crystal & space group & functional & remark & ω_max(Γ) [cm-1] \\
\hline
Ga3Al4P6Bi & #160 & GGA-PBEsol & without LO-TO splitting & 446 \\
TiPtZnIn & F-43m & r²SCAN & without LO-TO splitting & 183 \\